DFT results

PBE gives Mn2Rh2N (I4/mmm) an average volume per atom of 11.9 Å3/atom. r2SCAN gives BRhY (P-6m2) an E_f of -0.64 eV per atom. PBE predicts that monoclinic BiCrO3 has a total magnetic moment per atom of 0.00 μB/atom. Experiment gives BiCrO3 (C2/c) a saturation moment per atom of 0.01 μB (in a saturating field, approximate weak net moment of antiferromagnet, below 120 K). r2SCAN gives NiSc2Sn6 (Cmmm) a total magnetic moment per atom of 0.00 μB/atom. r²SCAN+U predicts that CaEuO2 (R-3m) has an E(trivalent) − E(divalent) of 1.02 eV per ion and a volume contraction on going from the divalent to the trivalent state of 6.3 %. HSE06 predicts that BiIr2SbS2 (P21) has a computed smallest direct band-gap energy E_g,dir of 1.98 eV. r2SCAN predicts that CrCs2F5Na (P4/mmm) has an average volume per atom of 18.8 Å3/atom. r²SCAN+U+rVV10 predicts that Cl3CrTl (C2/c) has a maximum local moment m_max of 3.40 Bohr magnetons, a saturation magnetisation μ_0M_s of 0.00 T and a FM stabilisation energy against the most favourable competing order of -38 meV per magnetic atom. r²SCAN+rVV10 gives AlSbO3 (Pcca) an E_f of -2.33 eV per atom. r2SCAN predicts that YIrBe (Pnma) has an E_f of -0.69 eV per atom. PBE predicts that Sc2SnS (R-3m) has an average volume per atom of 20.9 Å3/atom. r2SCAN predicts that LaLiNi4Si3 (Cmcm) has an average volume per atom of 14.3 Å3/atom. r2SCAN gives HfO6Ta2 (P42/mnm) a total magnetic moment per atom of 0.00 μB/atom. r2SCAN predicts that Mo2NZn (P-3m1) has a total magnetic moment per atom of 0.00 μB/atom. PBE gives LaO6Sc2Y (Pmn21) an E_f of -3.51 eV per atom. r2SCAN predicts that LuNi3Zn2 (P6/mmm) has a bulk modulus B of 140 GPa.